DFT results

## Sr3Pd6In2 (Im-3m)
r²SCAN results
volume-normalised absorption cross-section of a small spherical particle in water over 400–700 nm: 25 μm²/μm³
volume-normalised absorption cross-section of a small spherical particle in water over 700–1350 nm: 6.9 μm²/μm³

## scandium hafnium arsenide ScHfAs2 (I4_1/amd)
r²SCAN results
volume-normalised absorption cross-section of a small spherical particle in water over 400–700 nm: 12 μm²/μm³
volume-normalised absorption cross-section of a small spherical particle in water over 700–1350 nm: 13 μm²/μm³

## intermetallic Ca2Au4Zn3 (Cmce)
r²SCAN results
volume-normalised absorption cross-section of a small spherical particle in water over 400–700 nm: 22 μm²/μm³
volume-normalised absorption cross-section of a small spherical particle in water over 700–1350 nm: 3.2 μm²/μm³

## Rh2CuAl (Fm-3m)
r²SCAN results
volume-normalised absorption cross-section of a small spherical particle in water over 400–700 nm: 17 μm²/μm³
volume-normalised absorption cross-section of a small spherical particle in water over 700–1350 nm: 6.2 μm²/μm³

## intermetallic Ta6Mo (I4/mmm)
r²SCAN results
volume-normalised absorption cross-section of a small spherical particle in water over 400–700 nm: 15 μm²/μm³
volume-normalised absorption cross-section of a small spherical particle in water over 700–1350 nm: 5.5 μm²/μm³

## hafnium tantalum aluminum carbide Hf3TaAl2C2 (P3m1)
r²SCAN results
volume-normalised absorption cross-section of a small spherical particle in water over 400–700 nm: 14 μm²/μm³
volume-normalised absorption cross-section of a small spherical particle in water over 700–1350 nm: 6.3 μm²/μm³

## ordered Ba0.5Ca0.5Ge (Pnma)
r²SCAN results
volume-normalised absorption cross-section of a small spherical particle in water over 400–700 nm: 10 μm²/μm³
volume-normalised absorption cross-section of a small spherical particle in water over 700–1350 nm: 4.5 μm²/μm³

## Ti3TaRh (C2/m)
r²SCAN results
volume-normalised absorption cross-section of a small spherical particle in water over 400–700 nm: 13 μm²/μm³
volume-normalised absorption cross-section of a small spherical particle in water over 700–1350 nm: 3.8 μm²/μm³

## intermetallic HfMnRuPt (F-43m)
r²SCAN results
volume-normalised absorption cross-section of a small spherical particle in water over 400–700 nm: 13 μm²/μm³
volume-normalised absorption cross-section of a small spherical particle in water over 700–1350 nm: 5.0 μm²/μm³

## intermetallic Ni5Al (P-62m)
r²SCAN results
volume-normalised absorption cross-section of a small spherical particle in water over 400–700 nm: 19 μm²/μm³
volume-normalised absorption cross-section of a small spherical particle in water over 700–1350 nm: 4.0 μm²/μm³

## intermetallic Y2Mg2In (R-3m)
r²SCAN results
volume-normalised absorption cross-section of a small spherical particle in water over 400–700 nm: 23 μm²/μm³
volume-normalised absorption cross-section of a small spherical particle in water over 700–1350 nm: 7.2 μm²/μm³

## scandium vanadium gold nitride Sc2VAuN (P4/mmm)
r²SCAN results
volume-normalised absorption cross-section of a small spherical particle in water over 400–700 nm: 19 μm²/μm³
volume-normalised absorption cross-section of a small spherical particle in water over 700–1350 nm: 5.3 μm²/μm³

## La1 P1 Si1 (Cmcm)
r²SCAN results
volume-normalised absorption cross-section of a small spherical particle in water over 400–700 nm: 14 μm²/μm³
volume-normalised absorption cross-section of a small spherical particle in water over 700–1350 nm: 8.2 μm²/μm³

## intermetallic NbMn2Pt (P4/mmm)
r²SCAN results
volume-normalised absorption cross-section of a small spherical particle in water over 400–700 nm: 10 μm²/μm³
volume-normalised absorption cross-section of a small spherical particle in water over 700–1350 nm: 3.2 μm²/μm³

## strontium scandium oxide SrSc4O6 (Cmcm)
r²SCAN results
volume-normalised absorption cross-section of a small spherical particle in water over 400–700 nm: 21 μm²/μm³
volume-normalised absorption cross-section of a small spherical particle in water over 700–1350 nm: 29 μm²/μm³

## Ba2Au3In4Sb (P-4m2)
r²SCAN results
volume-normalised absorption cross-section of a small spherical particle in water over 400–700 nm: 18 μm²/μm³
volume-normalised absorption cross-section of a small spherical particle in water over 700–1350 nm: 5.5 μm²/μm³

## HfPt6Zn5 (Cmmm)
r²SCAN results
volume-normalised absorption cross-section of a small spherical particle in water over 400–700 nm: 14 μm²/μm³
volume-normalised absorption cross-section of a small spherical particle in water over 700–1350 nm: 5.0 μm²/μm³

## Eu (Cmme)
r²SCAN results
volume-normalised absorption cross-section of a small spherical particle in water over 400–700 nm: 36 μm²/μm³
volume-normalised absorption cross-section of a small spherical particle in water over 700–1350 nm: 6.7 μm²/μm³

## lanthanum silicide La3Si2 (Immm)
r²SCAN results
volume-normalised absorption cross-section of a small spherical particle in water over 400–700 nm: 17 μm²/μm³
volume-normalised absorption cross-section of a small spherical particle in water over 700–1350 nm: 5.5 μm²/μm³

## La4ZnGa2 (R-3m)
r²SCAN results
volume-normalised absorption cross-section of a small spherical particle in water over 400–700 nm: 16 μm²/μm³
volume-normalised absorption cross-section of a small spherical particle in water over 700–1350 nm: 4.6 μm²/μm³

## ytterbium iridium germanide YbIrGe3 (I4mm)
r²SCAN results
volume-normalised absorption cross-section of a small spherical particle in water over 400–700 nm: 15 μm²/μm³
volume-normalised absorption cross-section of a small spherical particle in water over 700–1350 nm: 4.8 μm²/μm³

## Cu2 Ge1 P2 Si1 Zr2 (P-4m2)
r²SCAN results
volume-normalised absorption cross-section of a small spherical particle in water over 400–700 nm: 12 μm²/μm³
volume-normalised absorption cross-section of a small spherical particle in water over 700–1350 nm: 4.8 μm²/μm³

## Y4PtTeS2 (P2/m)
r²SCAN results
volume-normalised absorption cross-section of a small spherical particle in water over 400–700 nm: 19 μm²/μm³
volume-normalised absorption cross-section of a small spherical particle in water over 700–1350 nm: 13 μm²/μm³

## Mg2IrCu (P4/mmm)
r²SCAN results
volume-normalised absorption cross-section of a small spherical particle in water over 400–700 nm: 19 μm²/μm³
volume-normalised absorption cross-section of a small spherical particle in water over 700–1350 nm: 4.1 μm²/μm³

## Zr4NbC5 (I4/mmm)
r²SCAN results
volume-normalised absorption cross-section of a small spherical particle in water over 400–700 nm: 13 μm²/μm³
volume-normalised absorption cross-section of a small spherical particle in water over 700–1350 nm: 7.3 μm²/μm³

## intermetallic MgPdAu2 (I-4m2)
r²SCAN results
volume-normalised absorption cross-section of a small spherical particle in water over 400–700 nm: 23 μm²/μm³
volume-normalised absorption cross-section of a small spherical particle in water over 700–1350 nm: 4.2 μm²/μm³

## silver magnesium indium selenide Ag2MgInSe4 (I-4)
r2SCAN+rVV10 results
volume-normalised absorption cross-section of a small spherical particle in water over 400–700 nm: 4.6 μm²/μm³
volume-normalised absorption cross-section of a small spherical particle in water over 700–1350 nm: 13 μm²/μm³

## antiperovskite Ca3SnN
r²SCAN results
volume-normalised absorption cross-section of a small spherical particle in water over 400–700 nm: 8.6 μm²/μm³
volume-normalised absorption cross-section of a small spherical particle in water over 700–1350 nm: 19 μm²/μm³

## intermetallic La4Ni2Ag5 (P2/m)
r²SCAN results
volume-normalised absorption cross-section of a small spherical particle in water over 400–700 nm: 22 μm²/μm³
volume-normalised absorption cross-section of a small spherical particle in water over 700–1350 nm: 6.2 μm²/μm³

## zirconium manganese silicide ZrMn4Si2 (P4_2/mnm)
r²SCAN results
volume-normalised absorption cross-section of a small spherical particle in water over 400–700 nm: 15 μm²/μm³
volume-normalised absorption cross-section of a small spherical particle in water over 700–1350 nm: 5.1 μm²/μm³

## hafnium titanium aluminum nitride Hf2TiAlN (P4/mmm)
r²SCAN results
volume-normalised absorption cross-section of a small spherical particle in water over 400–700 nm: 11 μm²/μm³
volume-normalised absorption cross-section of a small spherical particle in water over 700–1350 nm: 6.0 μm²/μm³

## zirconium aluminum germanide Zr4AlGe7 (I-4m2)
r²SCAN results
volume-normalised absorption cross-section of a small spherical particle in water over 400–700 nm: 9.7 μm²/μm³
volume-normalised absorption cross-section of a small spherical particle in water over 700–1350 nm: 3.3 μm²/μm³